At the HSE06 hybrid DFT level, an interstitial gold atom in bixbyite In2O3 (in the lowest-lying minimum on its diffusion path) (remark: not checked against measurements) shows a relaxation volume (charge +1, Fermi level at the valence band top) of 18.7 Å³ and a relaxation volume (charge +1, Fermi level at the conduction band bottom) of 24.7 Å³.
At the HSE06 hybrid DFT level, a palladium dopant on a silicon site in 4H-SiC [P6_3mc] (most favourable atomic arrangement for each defect charge) (remark: not checked against measurements) shows a relaxation volume (charge +1, Fermi level at the valence band top) of 5.4 Å³, a relaxation volume (charge +1, Fermi level at the conduction band bottom) of 5.8 Å³, a slope of the formation energy with tensile biaxial strain in the (001) plane (charge +1, Fermi level at the valence band top) of -101 meV/% and a slope of the formation energy with tensile strain under uniaxial stress along [100] (charge +1, Fermi level at the valence band top) of -40 meV/%.
At the DD-r²SCAN level, a hafnium vacancy in hafnium oxide HfO2 [Pca2_1] (most favourable atomic arrangement for each defect charge) (remark: not checked against measurements) shows a relaxation volume (charge -2, Fermi level at the valence band top) of 5.7 Å³, a relaxation volume (charge -2, Fermi level at the conduction band bottom) of 2.0 Å³, a slope of the formation energy with tensile biaxial strain in the (001) plane (charge -2, Fermi level at the valence band top) of 11 meV/% and a slope of the formation energy with tensile strain under uniaxial stress along [100] (charge -2, Fermi level at the valence band top) of 80 meV/%.
According to r2SCAN meta-GGA, an interstitial carbon atom adjacent to aluminum at a substitutional site in Si (most favourable atomic arrangement for each defect charge) has a relaxation volume (charge 0) of 11.6 Å³, a slope of the formation energy with tensile biaxial strain in the (001) plane (charge 0, minimum over orientations) of -162 meV/%, a slope of the formation energy with tensile biaxial strain in the (001) plane (charge 0, maximum over orientations) of 58 meV/%, a slope of the formation energy with tensile strain under uniaxial stress along [110] (charge 0, minimum over orientations) of -76 meV/% and a slope of the formation energy with tensile strain under uniaxial stress along [110] (charge 0, maximum over orientations) of 100 meV/%.
According to DD-r²SCAN, interstitial Co in wurtzite GaN [P63mc] (in its lowest form at each charge) (remark: not checked against measurements) has a relaxation volume (charge +1, Fermi level at the valence band top) of 9.6 Å³, a relaxation volume (charge +1, Fermi level at the conduction band bottom) of 15.6 Å³, a slope of the formation energy with tensile biaxial strain in the (001) plane (charge +1, Fermi level at the valence band top) of -265 meV/% and a slope of the formation energy with tensile strain under uniaxial stress along [100] (charge +1, Fermi level at the valence band top) of -89 meV/%.
At the r2SCAN meta-GGA level, a fluorine dopant on an oxygen site in theta-Al2O3 [C2/m] (most favourable atomic arrangement for each defect charge) (remark: not checked against measurements) shows a relaxation volume (charge -1, Fermi level at the valence band top) of 6.7 Å³, a relaxation volume (charge -1, Fermi level at the conduction band bottom) of -0.5 Å³, a slope of the formation energy with tensile biaxial strain in the (001) plane (charge -1, Fermi level at the valence band top) of -232 meV/% and a slope of the formation energy with tensile strain under uniaxial stress along [100] (charge -1, Fermi level at the valence band top) of -30 meV/%.
At the HSE06 hybrid DFT level, a native nitrogen interstitial adjacent to a silicon dopant on an aluminum site in aluminum nitride AlN (most favourable atomic arrangement for each defect charge) (remark: not checked against measurements) shows a relaxation volume (charge +1, Fermi level at the valence band top) of 7.3 Å³, a relaxation volume (charge +1, Fermi level at the conduction band bottom) of 14.3 Å³, a slope of the formation energy with tensile biaxial strain in the (001) plane (charge +1, Fermi level at the valence band top) of -115 meV/%, a slope of the formation energy with tensile strain under uniaxial stress along [100] (charge +1, Fermi level at the valence band top, minimum over orientations) of -88 meV/% and a slope of the formation energy with tensile strain under uniaxial stress along [100] (charge +1, Fermi level at the valence band top, maximum over orientations) of 54 meV/%.
At the r2SCAN meta-GGA level, an interstitial argon atom in titanium nitride TiN [Fm-3m] (another low site, Ar takes a site of N and pushes that atom out, Ar next to 4 N and 6 Ti, host N displaced off the lattice sites, 0.55 Å from the nearest ideal N site) (remark: rough, from a coarse k-mesh) shows a relaxation volume of 25.0 Å³.
According to r2SCAN meta-GGA, an interstitial hydrogen atom in Ge (most favourable atomic arrangement for each defect charge) has a relaxation volume (charge +1, Fermi level at the valence band top) of 12.8 Å³, a relaxation volume (charge +1, Fermi level at the conduction band bottom) of 20.2 Å³, a slope of the formation energy with tensile biaxial strain in the (001) plane (charge +1, Fermi level at the valence band top) of -74 meV/%, a slope of the formation energy with tensile strain under uniaxial stress along [110] (charge +1, Fermi level at the valence band top, minimum over orientations) of -51 meV/% and a slope of the formation energy with tensile strain under uniaxial stress along [110] (charge +1, Fermi level at the valence band top, maximum over orientations) of -22 meV/%.
According to DD-r²SCAN, Re on Si's site in α-quartz SiO2 [P3221] (in its lowest form at each charge) (remark: not checked against measurements) has a relaxation volume (charge +2, Fermi level at the valence band top) of -1.5 Å³ and a relaxation volume (charge +2, Fermi level at the conduction band bottom) of 39.8 Å³.
At the r2SCAN meta-GGA level, a titanium dopant on a gallium site in β-Ga2O3 (most favourable atomic arrangement for each defect charge) (remark: not checked against measurements) shows a relaxation volume (charge +1, Fermi level at the valence band top) of 1.2 Å³, a relaxation volume (charge +1, Fermi level at the conduction band bottom) of 8.4 Å³, a slope of the formation energy with tensile biaxial strain in the (001) plane (charge +1, Fermi level at the valence band top) of -9 meV/% and a slope of the formation energy with tensile strain under uniaxial stress along [100] (charge +1, Fermi level at the valence band top) of 5 meV/%.
According to DFT (PBEsol), Be on Mo's site in alpha-MoSi2 [I4/mmm] (remark: not checked against measurements) has a relaxation volume of -0.8 Å³, a slope of the formation energy with tensile biaxial strain in the (001) plane of -27 meV/% and a slope of the formation energy with tensile strain under uniaxial stress along [100] of -10 meV/%.
At the HSE06 hybrid DFT level, an interstitial tin atom in zinc-blende SiGe (atomically ordered alloy, minimum-energy site along the migration pathway) (remark: a rival form or path lies close; not checked against measurements) shows a relaxation volume (charge 0) of 27.9 Å³.
According to r2SCAN meta-GGA, Fe on Ta's site in theta-TaN [P-6m2] (remark: not checked against measurements) has a relaxation volume of -2.7 Å³, a local moment on the solute of 2.9 μB, a change in the total moment from the defect of 3.0 μB, a slope of the formation energy with tensile biaxial strain in the (001) plane of 32 meV/% and a slope of the formation energy with tensile strain under uniaxial stress along [100] of 11 meV/%.
According to DFT (PBEsol), Zn on Ta's site in Ta [Im-3m] (remark: this method missed its lab check) has a relaxation volume of -3.2 Å³, a slope of the formation energy with tensile biaxial strain in the (110) plane of 39 meV/% and a slope of the formation energy with tensile strain under uniaxial stress along [100] of 11 meV/%.
At the HSE06 hybrid DFT level, an interstitial sodium atom in zircon-type ZrSiO4 (in the lowest-lying minimum on its diffusion path) (remark: not checked against measurements) shows a relaxation volume (charge +1, Fermi level at the valence band top) of 8.4 Å³ and a relaxation volume (charge +1, Fermi level at the conduction band bottom) of 12.8 Å³.
According to RPBE, iridium at a substitutional site in W (remark: the same calculation in PBEsol missed its lab check) has a relaxation volume of -1.2 Å³, a slope of the formation energy with tensile biaxial strain in the (110) plane of 26 meV/% and a slope of the formation energy with tensile strain under uniaxial stress along [100] of 10 meV/%.
At the DD-r²SCAN level, a nitrogen dopant on an oxygen site adjacent to an aluminum dopant on a gallium site in indium gallium zinc oxide InGaZnO4 [P2/m] (ordered cation arrangement, most stable geometry at each charge q) (remark: not checked against measurements) shows a relaxation volume (charge +2, Fermi level at the valence band top) of 9.5 Å³ and a relaxation volume (charge +2, Fermi level at the conduction band bottom) of 16.9 Å³.
According to DD-r²SCAN, a platinum dopant on a silicon site in β-Si3N4 [P6_3/m] (most favourable atomic arrangement for each defect charge) (remark: not checked against measurements) has a relaxation volume (charge -1, Fermi level at the valence band top) of 7.8 Å³ and a relaxation volume (charge -1, Fermi level at the conduction band bottom) of 5.6 Å³.
According to r2SCAN meta-GGA, an interstitial nitrogen atom in niobium silicide NbSi2 [P6_222] has a relaxation volume (243-site supercell) of 10.0 Å³, a distance from the defect atom to the nearest Si atom of 1.73 Å and a Bader charge of the N defect atom of -2.21 e.
At the r2SCAN meta-GGA level, an interstitial hydrogen atom adjacent to a tungsten dopant on a hafnium site in hafnium zirconium oxide HfZrO4 [Pc] (ordered alloy, lowest-energy configuration for each charge state) (remark: not checked against measurements) shows a relaxation volume (charge +1, Fermi level at the valence band top) of -0.6 Å³ and a relaxation volume (charge +1, Fermi level at the conduction band bottom) of 1.5 Å³.
At the DFT (PBEsol) level, vanadium (V, which isn't a vacancy) on Cu's site in Cu [Fm-3m] (remark: this method missed its lab check) shows a relaxation volume of 3.0 Å³, a slope of the formation energy with tensile biaxial strain in the (111) plane of -40 meV/% and a slope of the formation energy with tensile strain under uniaxial stress along [100] of -6 meV/%.
At the r2SCAN meta-GGA level, Cl substituting for Rh in an off-center position in orthorhombic RhSi [Pnma] (remark: may depend on the cell's size) shows a relaxation volume (192-site supercell) of 11.1 Å³, a distance from the defect atom to the nearest Si atom of 2.25 Å, a displacement of the Cl defect atom from the center of its site of 0.75 Å and a Bader charge of the Cl defect atom of -0.86 e.
At the r2SCAN meta-GGA level, Sb on Ag's site in Ag [Fm-3m] (remark: the same calculation in PBEsol missed its lab check) shows a relaxation volume of 8.0 Å³, a slope of the formation energy with tensile biaxial strain in the (111) plane of -56 meV/% and a slope of the formation energy with tensile strain under uniaxial stress along [100] of -7 meV/%.